DFT results

Ta₅V₇O₂₄ [#6]; r2SCAN+U; G: 99 GPa; tensile modulus: 259 GPa
Pb₂Fe₂Si₂O₉ [#60]; r2SCAN+U; net magnetization: 0.00 μB/atom